r2SCAN run on cobalt aluminum tin silicide (Co2Al2SnSi) [Imma] finished: D(E) averaged from about 0.4 eV below to about 0.4 eV above EF = 0.320 states/eV per atom, spin polarization near EF = 19.34 %, largest on-site spin moment = 0.676 μB
OFR2 run on Mg6Ti2NbPb3 intermetallic [C2/m] finished: D(E) averaged from about 0.4 eV below to about 0.4 eV above EF = 0.645 states/eV per atom, ΔE_mix vs. P4/mmm Mg2TiPb and P4/mmm Mg2NbPb = -0.746 meV atom⁻¹
optB88-vdW run on scandium vanadium silicide (ScVSi) [P4/nmm] finished: D(E) averaged from about 0.4 eV below to about 0.4 eV above EF = 0.833 states/eV per atom, spin polarization near EF = 1.16 %, largest on-site spin moment = 0.202 μB
r²SCAN+rVV10+SOC run on IrRhPt10 [I4/mmm], -1.5% biaxial strain in the (001) plane finished: D(E) averaged from about 0.4 eV below to about 0.4 eV above EF = 1.327 states/eV per atom